First-principles data

RPBE//rev-vdW-DF2 predicts that CH3CHCH3* → CH3CCH3* + H* on the Si-terminated NiSi2(111) surface has an activation energy from the adsorbed reactant of 1.97 eV. optB88-vdW//rev-vdW-DF2 gives the O-transfer step from adsorbed CH3CCHC(C)O to the Mo(321) surface, CH3CCHC(C)O* → CH3CCHCC* + O* (remark: the same calculation in rev-vdW-DF2 missed its lab check) an activation energy from the adsorbed reactant of 0.59 eV. optB88-vdW//rev-vdW-DF2 predicts that the reaction CHCCHCCHCHO* → CHCCHCCHCO* + H* on Ru(0001) (remark: the same calculation in rev-vdW-DF2 missed its lab check) has an activation energy from the adsorbed reactant of 0.09 eV and an apparent activation barrier, referenced to the gas-phase reactant of -5.90 eV. optB88-vdW//rev-vdW-DF2 predicts that the reaction Rh(CH3C(O)CHC(CH2)O)(acac)2* → Rh(acac)2* + CH3C(O)CHC(CH2)O* on Rh(111) (acac: acetylacetonate) (remark: the same calculation in rev-vdW-DF2 missed its lab check) has an activation energy from the adsorbed reactant of 0.92 eV. RPBE//rev-vdW-DF2 predicts that bond cleavage in (CH3)3CNH* yielding (CH3)3CN* and H* on the Mo/N-terminated (001) facet of β-phase Mo2N has an activation energy from the adsorbed reactant of 1.02 eV. rev-vdW-DF2 gives the splitting of surface-bound Si2H6 into 2 surface-bound SiH3 fragments on iridium(111) with a pre-existing silicon coverage of 7.8 atoms per nm² (supercell area of 1.03 nm²) (remark: this method missed its lab check on clean surfaces' barriers) an activation energy from the adsorbed reactant of 0.72 eV, an E_TS − E(separately adsorbed products) of 2.00 eV and an apparent activation barrier, referenced to the gas-phase reactant of 0.37 eV. rev-vdW-DF2 gives δ-Ni2Si(100) (axes b < a < c), Ni-terminated: cyclo[C(CHCH2)CHCHCHCH]* → cyclo[C(CCH2)CHCHCHCH]* + H* (remark: this method missed its lab check) an activation energy from the adsorbed reactant of 1.10 eV. optB88-vdW//rev-vdW-DF2 gives Cl loss from Ta(CH3)2Cl* to give Ta(CH3)2* and Cl* on the N-terminated (10-11) facet of epsilon-TaN (remark: the same calculation in rev-vdW-DF2 missed its lab check) an activation energy from the adsorbed reactant of 0.22 eV. RPBE//rev-vdW-DF2 predicts that MoOBr* → MoO* + Br* on the Si-terminated Mo3Si(110) surface has an activation energy from the adsorbed reactant of 0.66 eV. RPBE//rev-vdW-DF2 gives the reaction Co(tmeda)Cl2* → Co(CH3N(CH2)CH2CH2N(CH3)CH3)Cl2* + H* on Al/Co-terminated CoAl(110) (tmeda: tetramethylethylenediamine) (remark: may include the slab's own magnetism) an activation energy from the adsorbed reactant of 1.29 eV. RPBE//rev-vdW-DF2 predicts that the reaction Ni(iPr-dad)* → Ni(CH3CH(CH3)NCHCHNC(CH3)CH3)* + H* on Al/Ni-terminated NiAl(110) (iPr-dad: 1,4-diisopropyl-1,4-diazabutadiene) has an activation energy from the adsorbed reactant of 1.58 eV. optB88-vdW//rev-vdW-DF2 gives the H-transfer step from adsorbed CH3CH(C)NCHC to the Ni(111) surface, CH3CH(C)NCHC* → CH3C(C)NCHC* + H* (remark: the same calculation in rev-vdW-DF2 missed its lab check) an activation energy from the adsorbed reactant of 0.62 eV. optB88-vdW//rev-vdW-DF2 predicts that Si2H6(ads) → SiH3SiH2(ads) + H(ads) on MoSi2(112) (tetragonal, Si termination, O precoverage 7.3 nm⁻²) (supercell area of 1.24 nm²) (remark: the same calculation in rev-vdW-DF2 missed its lab check on clean surfaces' barriers; the surface itself rearranges; the layer rearranges into a lower form than its reference; the layer has a lower arrangement that the search missed; counts from the reactant's rearranged layer; may include a further rebuilding of the surface; a lower path may have been missed) has an activation energy from the adsorbed reactant of 0.46 eV and an E_TS − E(separately adsorbed products) of 1.17 eV. rev-vdW-DF2 gives the reaction Ti(N(CH3)2)2(NH)* → Ti(N(CH3)2)2N* + H* on N/Ti-terminated TiN(100) (remark: this method missed its lab check) an activation energy from the adsorbed reactant of 1.14 eV. RPBE//rev-vdW-DF2 gives AlCl2F* → AlClF* + Cl* on the Al-terminated Al3Ta(110) surface an activation energy from the adsorbed reactant of 0.52 eV and an apparent activation barrier, referenced to the gas-phase reactant of -1.09 eV. r²SCAN+rVV10//rev-vdW-DF2 gives CH3CCHC(CH3)O* → CH3CCHC(CH2)O* + H* on Co/Si-terminated CoSi(100) (remark: the same calculation in rev-vdW-DF2 missed its lab check; the slab's lower magnetic state isn't used) an activation energy from the adsorbed reactant of 0.58 eV.